Simulation summary

α-cristobalite SiO2(101) with a single-silanol density of 4.9 nm⁻², reaction O-WCl5* + H2O → O-WCl4(OH)* + HCl (co-reactant's ligand exchange; following O-H* + WCl6 → O-WCl5* + HCl; the grafted W is bonded to one O of the surface), computational cell spanning 1.63 nm^2; transition-state theory on rev-vdW-DF2//r²SCAN+rVV10 (remark: r2SCAN+rVV10 missed its lab check on barriers); log10 of the gas-surface reaction rate per available site (s⁻¹) at a reactant partial pressure of 1 Torr and 100 °C -5.8; log10 of the gas-surface reaction rate per available site (s⁻¹) at a reactant partial pressure of 1 Torr and 200 °C -4.3; log10 of the gas-surface reaction rate per available site (s⁻¹) at a reactant partial pressure of 1 Torr and 300 °C -3.3; log10 of the gas-surface reaction rate per available site (s⁻¹) at a reactant partial pressure of 1 Torr and 400 °C -2.5; log10 of the first-order rate constant in s⁻¹ for barrier crossing from the adsorbed state at 100 °C -3.8; log10 of the first-order rate constant in s⁻¹ for barrier crossing from the adsorbed state at 200 °C -0.5
clean Ge(111)-2×2 adatom surface, reaction SbH3(g) → SbH2* + H* (dissociative adsorption; SbH2 goes to the Ge adatom and H to the Ge rest atom) at an adatom and the nearest rest atom (bare Ge and bare Ge), 1.66 nm² simulation cell; transition-state theory on HSE06-D3(BJ)//r²SCAN+rVV10 (remark: r2SCAN+rVV10 missed its lab check on barriers; a barrierless path may exist; a lower path may exist); log10 of the rate in s⁻¹ per unoccupied site for gas-phase reactant at 1 Torr crossing the barrier at 300 °C 3.3; log10 of the rate in s⁻¹ per unoccupied site for gas-phase reactant at 1 Torr crossing the barrier at 400 °C 3.1; log10 of the rate in s⁻¹ per unoccupied site for gas-phase reactant at 1 Torr crossing the barrier at 500 °C 3.0; log₁₀ of the first-order rate constant for reaction from the adsorbed state, in s⁻¹, at 300 °C 8.5; log₁₀ of the first-order rate constant for reaction from the adsorbed state, in s⁻¹, at 400 °C 8.9; log₁₀ of the first-order rate constant for reaction from the adsorbed state, in s⁻¹, at 500 °C 9.2